r2SCAN predicts that GaCuMg (space group Imma, orthorhombic) has an unscreened intraband plasma energy of 6.25 eV, a lowest principal unscreened plasma frequency of 5.70 eV, an energy of the lowest plasmon mode of 13.80 eV, a −ε_1/ε_2 at 633 nm of 0.87, a percentage of solar radiation absorbed by an opaque slab of 26 % and a light transmittance τ_v of a 10 nm layer of 16 %. r2SCAN predicts that LaYNi4In2 (space group Pmm2) has an unscreened intraband plasma energy of 3.59 eV, a lowest principal unscreened plasma frequency of 3.20 eV, an energy of the lowest plasmon mode of 12.23 eV, a −ε_1/ε_2 at 633 nm of 0.12, a percentage of solar radiation absorbed by an opaque slab of 39 % and a light transmittance τ_v of a 10 nm layer of 25 %. r2SCAN predicts that Sr3Pt2Ga4 (space group C2/m) has an unscreened intraband plasma energy of 3.53 eV, a lowest principal unscreened plasma frequency of 2.11 eV, an energy of the lowest plasmon mode of 11.91 eV, a −ε_1/ε_2 at 633 nm of 0.17, a percentage of solar radiation absorbed by an opaque slab of 44 % and a light transmittance τ_v of a 10 nm layer of 32 %. r2SCAN predicts that Sn4Pd2Rh2La3 (space group Immm, orthorhombic) has an unscreened intraband plasma energy of 2.77 eV, a lowest principal unscreened plasma frequency of 2.43 eV, an energy of the lowest plasmon mode of 12.04 eV, a percentage of solar radiation absorbed by an opaque slab of 49 %, a light transmittance τ_v of a 10 nm layer of 33 % and a width of the hyperbolic region of 0.00 eV. r2SCAN gives Zn3IrBa (space group Imma, orthorhombic) an unscreened intraband plasma energy of 3.41 eV, a lowest principal unscreened plasma frequency of 2.95 eV, an energy of the lowest plasmon mode of 11.76 eV, a percentage of solar radiation absorbed by an opaque slab of 57 %, a light transmittance τ_v of a 10 nm layer of 39 % and a width of the hyperbolic region of 0.00 eV. r2SCAN+rVV10 predicts that ThAc4P5 (space group I4/m, tetragonal) has an unscreened intraband plasma energy of 2.81 eV, a lowest principal unscreened plasma frequency of 2.75 eV, an energy of the lowest plasmon mode of 0.96 eV, a transparency bandwidth above the plasmon resonance of 0.44 eV, a percentage of solar radiation absorbed by an opaque slab of 68 % and a light transmittance τ_v of a 10 nm layer of 48 %. r2SCAN predicts that SnRh3Sr2 (space group R-3m, rhombohedral) has an unscreened intraband plasma energy of 3.82 eV, a lowest principal unscreened plasma frequency of 3.47 eV, an energy of the lowest plasmon mode of 10.92 eV, a −ε_1/ε_2 at 633 nm of 0.31, a percentage of solar radiation absorbed by an opaque slab of 41 % and a light transmittance τ_v of a 10 nm layer of 28 %. r2SCAN predicts that PdRh2W (space group Pmmn, orthorhombic) has an unscreened intraband plasma energy of 3.76 eV, a lowest principal unscreened plasma frequency of 3.11 eV, an energy of the lowest plasmon mode of 9.89 eV, a percentage of solar radiation absorbed by an opaque slab of 37 %, a light transmittance τ_v of a 10 nm layer of 9 % and a width of the hyperbolic region of 0.00 eV.